Calculated properties

- diamond cubic Si (Fd-3m), In on Si's site next to Pt on Si's site, charge 0, spin 1/2, about Cs symmetry, nucleus: Si with 4 Si at 2.36 Å, 7.85 Å from the atom with the most spin, mean of 2 alike: HSE06 hybrid DFT (remark: the isotropic part lacks core polarization) principal ²⁹Si hyperfine value (smallest in size) -8.39 MHz, principal ²⁹Si hyperfine value (middle in size) -8.73 MHz, principal ²⁹Si hyperfine value (largest in size) -15.5 MHz
- 4H-silicon carbide (P63mc), Ge dopant on a Si site neighboring a B dopant on a C site, 4H polytype, charge 0, spin 1/2, on the hexagonal site of Si and the quasi-cubic site of C, about C1 symmetry, nucleus: Si with 3 C at 1.87 to 1.90 Å and 1 B at 1.98 Å, 1.98 Å from the atom with the most spin: HSE06 hybrid DFT (remark: the isotropic part lacks core polarization) principal ²⁹Si hyperfine value (smallest in size) -0.76 MHz, principal ²⁹Si hyperfine value (middle in size) -2.70 MHz, principal ²⁹Si hyperfine value (largest in size) -60.1 MHz
- alpha-quartz silicon dioxide, Zr dopant on a Si site neighboring a N dopant on an O site, charge +2, spin 1/2, about C1 symmetry, nucleus: Si with 4 O at 1.58 to 1.74 Å, 2.74 Å from the atom with the most spin: HSE06 hybrid DFT (remark: the isotropic part lacks core polarization) principal ²⁹Si hyperfine value (smallest in size) 3.42 MHz, principal ²⁹Si hyperfine value (middle in size) 6.79 MHz, principal ²⁹Si hyperfine value (largest in size) 6.92 MHz